{"compound": "orthorhombic Tl₂MnFCl₃", "space_group": "Immm, no. 71", "method": "r2SCAN", "remark": "not the ground state", "volume per atom [Å^3/atom]": 25}
{"compound": "orthorhombic TaMoWReSe₈", "space_group": "Pmm2, no. 25", "method": "LDA", "volume per atom [Å^3/atom]": 19}
{"compound": "monoclinic WPt₂Se₃Te₃", "space_group": "Cm, no. 8", "system": "at 4 GPa", "method": "LDA", "density of states within about 0.2 eV of the Fermi energy [states/eV per atom]": 0.608}
{"compound": "tetragonal Cs₂CuAuCl₆", "space_group": "I4/mmm, no. 139", "method": "GAM", "C13 [GPa]": 7.42, "C33 [GPa]": 28.94, "C44 [GPa]": 5.08, "Poisson's ratio (Voigt–Reuss–Hill average)": 0.302, "vL (polycrystal) [km s⁻¹]": 2.414, "transverse sound velocity vt of the polycrystalline aggregate [km s⁻¹]": 1.285}